Computed values

[r2SCAN] Ca2Zn16Al [R3m]: mean atomic volume = 15.9 Å³ per atom
[r2SCAN+U] Li4Co5SnO12 [C2/m]: mean atomic volume = 9.3 Å³ per atom
[r2SCAN+rVV10] Ag1 K2 Se6 U2 [C2/m, monoclinic]: mean atomic volume = 30.4 Å³ per atom
[r2SCAN+rVV10] C11H18O4 [P21, monoclinic]: mean atomic volume = 8.1 Å³ per atom
[r2SCAN+rVV10] Cl4 Fr2 Ge1 [I4/mmm, tetragonal]: mean atomic volume = 34.2 Å³ per atom
[r2SCAN] Co6 P5 Zr3 [Pmmn, orthorhombic]: mean atomic volume = 12.9 Å³ per atom
[r2SCAN] Ir6 Mn1 W1 [P4/mmm, tetragonal]: mean atomic volume = 14.3 Å³ per atom
[r2SCAN] Dy3 In1 S6 [Pnnm, orthorhombic]: mean atomic volume = 21.3 Å³ per atom
[r2SCAN] Pt5CuP [P4/mmm]: mean atomic volume = 14.8 Å³ per atom
[r2SCAN] Ba2Sr(AsO4)2 [R-3m]: mean atomic volume = 15.3 Å³ per atom
[r2SCAN] HgCdF6 [R-3]: mean atomic volume = 14.8 Å³ per atom
[r2SCAN+rVV10] Ba8 F2 O1 P4 [I4/mmm, tetragonal]: mean atomic volume = 29.9 Å³ per atom